WSe$_2$, 2D sheet by HSE06 hybrid DFT (remark: doubtful: the step to a band edge, which was taken from another method's bands, may not hold here) → E$_{vac}$ − E$_{VBM}$ 5.52 eV
MoSSe, 2D sheet, bilayer, one layer rotated by 180°, S directly above Mo by DFT-LDA (remark: doubtful) → E$_{vac}$ − E$_{VBM}$ 4.76 eV
CdF$_2$, 2D sheet by PBE+D3(BJ) → E$_{vac}$ − E$_{VBM}$ 8.79 eV
Sc2SeTe2, sheet, two layers, turned 180°, Te over Se by DFT-LDA (remark: doubtful) → E$_{vac}$ − E$_{VBM}$ 5.63 eV